Within r2SCAN, Sc2Zr5GeS14 [P-1, No. 2] is found to have a volume of 24 Å³/atom.
Zn3Ga6AlGe3N13 [P63, No. 173] was studied in r2SCAN, where its volume equals 11 Å³/atom.
Within r2SCAN, the (110) surface of Li2CuAl3Ge6N12 [Pc] (remark: may be polar) is found to have a surface energy of 2.0 J/m2.
Within PBEsol, Sc3SnB5 [P-6m2, No. 187] is found to have a bulk modulus of 149 GPa.
CoAl3O6 [R-3c, No. 167] (ion: Cu, by: interstitial, directions: 1) was studied in a search for hops corrected in HSE06 (with a learned potential, which alone relaxed some or all structures), where its migration barrier for interstitial Cu along the easiest path, by HSE06 equals 2.36 eV.
Within r2SCAN, the (100) TaNb2Re3 surface [Pm, No. 6] is found to have a surface energy of 3.2 J/m2.
Within r2SCAN, Hf3Pb2N2 [R-3m, No. 166] is found to have a net moment of 0.0 μB/atom.
Within r2SCAN, the (0001) Cu2SiO3 surface [P6/mmm, No. 191] is found to have a work function of 5.5 eV.